| compound | symmetry | case | theory | calculated band gap [eV] |
|---|---|---|---|---|
| (010) MoPd5 surface | Cmmm | 17.4 Å thick | hybrid DFT (HSE06) | 0.00 |
| chalcopyrite BeGeAs2 | - | - | DFT (LDA) | 0.64 |